When IrSn2 [Fm-3m] is calculated with r2SCAN-L, the electronic density of states near the Fermi level (within about 0.2 eV) is 0.433 states/eV per atom and the mean magnitude of the group velocity on the Fermi surface is 7.665 10⁵ m/s.
We ran DFT (PBEsol) on the (1 0 0) surface plane of tetragonal AgHoTe₂ [No. 113] (3.5 Å thick film) and found that its surface energy σ is 0.55 J/m^2.